Calculations on an isolated slab with 5 metal-atom layers built from bulk P42/nmc Hf0.5Zr0.5O2 in the (101) orientation (planes indexed in a 3.6 × 3.6 × 5.2 Å lattice, alternating hafnium and zirconium planes, NH replacing oxygen at 2 site(s) per 45 Å² on each face) with LDA on r2SCAN+rVV10 geometries (remark: not checked against measurements; the bare film is only metastable) yield an energy of reaction of the bare film with NH3 to release H2O, per O replaced by NH (exothermic if negative) of 0.934 eV.
With PBEsol on r2SCAN+rVV10 geometries, we obtain for a slab model of the orthorhombic Pca21 ZrO2 (101) surface (free-standing, 8 cation layers) (spontaneous polarization along c, 1 O²⁻ per 37 Å² cell added at the face P points toward and removed at the face P points away from) (remark: not checked against measurements; includes the effect of the field from its faces' net charge; the bare film is only metastable) a ΔE per added surface charge pair vs. the bare slab (ΔE < 0 is favorable) of -0.562 eV.
With r2SCAN+rVV10, we obtain for a free-standing (101) film of 3 cation layers cut from tetragonal (P42/nmc) HfO2 (indexed on a 3.6 × 3.6 × 5.2 Å cell, with 4 × (O replaced by 2 F) on each face per 45 Å² cell) (remark: not checked against measurements; the bare film is only metastable; it may have no barrier to the lower form; only metastable) a reaction energy ΔEr of the pristine film with HF, releasing H2O, per O replaced by 2 F (negative if favourable) of -1.537 eV and an ionisation energy change ΔIE from the bare film (bulk band-edge reference, two-face average) of 2.86 eV.